DFT results

the gas-phase protolysis In(CH3)3 + CH3SH → In(CH3S)(CH3)2 + CH4 / PBE0-D3(BJ)//ωB97X-D3(BJ) (remark: the same calculation in ωB97M-V missed its lab check on activation energies) / enthalpic barrier at 298 K from infinitely separated reactants along the singlet reaction path: 22.5 kJ mol⁻¹
SiH3N(CH3)2 + HBr → SiH2BrN(CH3)2 + H2 (gas-phase protonolysis) / PBE0-D3(BJ)//ωB97X-D3(BJ) (remark: the same calculation in ωB97M-V missed its lab check on activation energies) / enthalpic barrier at 298 K from infinitely separated reactants along the singlet reaction path: 84.6 kJ mol⁻¹
the gas-phase protolysis TaF5 + CH3CH2OH → Ta(CH3CH2O)F4 + HF / r2SCAN-D4//ωB97X-D3(BJ) (remark: the same calculation in ωB97M-V missed its lab check on activation energies; the saddle lies below the separated products) / enthalpic barrier at 298 K from infinitely separated reactants along the singlet reaction path: -21.0 kJ mol⁻¹
gas-phase ligand exchange between ReF6 and SiH(CH3)3 to form ReHF5 and SiF(CH3)3 / ωB97M-V//ωB97X-D3(BJ) (remark: not checked against measurements; part of the path wasn't followed, so the barrier may be higher; strong spin-orbit coupling is left out) / activation enthalpy at 298 K relative to the separated reactants on the doublet surface: 33.7 kJ mol⁻¹